LaPtBN(100) (#129), slab thickness = 3.8 Å | DFT (r2SCAN) | workfunction 2.8 eV
Sr₂Ca₂SnPb₃Te₈ (#12) | DFT (r2SCAN) | volume 35 A^3/atom
GdNiO₃(100) (#62), slab thickness = 10.9 Å | HISS | highest spin moment of any atom 6.938 μ_B
ZrPd₆Zn (#123), point defect V_Zn⁰, 32-atom cell, μ_i = μ_i(pure element) | DFT (r2SCAN) | energy of formation 2.5 eV
InGaS₂Se (#36) | rVV10 | formation energy -0.7 eV atom⁻¹
Hf3Ti7Ga3Sb3 (P-62m), neutral Hf-on-Ga antisite, 32-atom cell, from the pure elements | hybrid DFT (HSE06) (remark: doubtful: it includes the strain energy of another functional's geometry) | energy of formation 2.7 eV
MnRhP(001) (#62), slab thickness = 3.5 Å | DFT (r2SCAN) | E_surf 1.4 J/m2
BiIn2SbTe6 (Cm), neutral Te-on-In antisite (site 2 of 2), 30-atom cell | rVV10 | calculated energy gap between occupied and unoccupied states 0.000 eV
Pt₂Al₃ (#164), point defect Ru_Pt, 1 of 18 replaced | rSCAN | D(E) averaged from about 0.4 eV below to about 0.4 eV above E_F 0.208 states/eV per atom
Fe9AlGa2 (P-3m1) | SevenNet-l3i5 (machine-learned potential) | formation energy -0.2 eV atom⁻¹
Sc4TiN5 (I4/mmm), (110) surface, 8.8 Å film | optB88-vdW | D(E) averaged from about 0.2 eV below to about 0.2 eV above E_F 0.158 states/eV per atom
RuAsP (#10), point defect Sn_As, 1 of 8 replaced | DFT (LDA) (remark: doubtful: it includes the strain energy of another functional's geometry) | substitution energy 1.6 eV
CaNi₄Si₆(001) (#121), slab thickness = 8.4 Å | PBEsol+DMFT | largest paramagnetic-state d-shell local moment at long times 0.037 μ_B | largest instantaneous d-shell magnetic moment 0.965 μ_B | ratio of the quasiparticle effective mass to the band mass 1.081
Cs₂Cd₂SPo₂ (#12) | DFT-PBEsol (remark: without LO-TO splitting) | highest optical phonon frequency at Γ 314 cm⁻¹
HgAsP(11-20) (#160), slab thickness = 7.0 Å | DFT (r2SCAN) | ionization energy 4.8 eV
CsRbBi2O5 (P1) | mTASK (remark: doubtful) | harmonic average of the effective mass of holes over crystal directions 1.163 m_e